Computed values

- RuNi4 in Immm: PET-OMat-S (machine-learned potential) minimum optical phonon frequency ω_min at the Γ point (imaginary modes negative) 111.7 cm⁻¹
- HfCr3C2N2 in C2/m: PET-OMat-S (machine-learned potential) minimum optical phonon frequency ω_min at the Γ point (imaginary modes negative) 119.2 cm⁻¹